{"formula": "Eu3GaO6", "sg": "#36", "xc": "r2SCAN and HSE06", "remark": "signs depend on the cell's orientation", "piezoelectric stress coefficient (e15) [C/m²]": 0.05, "piezoelectric stress coefficient (e24) [C/m²]": 0.17, "piezoelectric stress coefficient (e31) [C/m²]": -0.19, "piezoelectric stress coefficient (e32) [C/m²]": -0.25, "piezoelectric stress coefficient (e33) [C/m²]": 0.05}